an O vacancy with added F near the interface of orthorhombic Hf0.5Zr0.5O2(100) on amorphous SiO2 (1.8 Å into the orthorhombic Hf0.5Zr0.5O2 from interface 1) was studied in HSE (remark: one site in one model; not checked against measurements), where its binding energy (positive if bound) relative to interstitial F 3.5 Å into the orthorhombic Hf0.5Zr0.5O2 (Fermi level at the CBM of orthorhombic Hf0.5Zr0.5O2) equals -0.13 eV.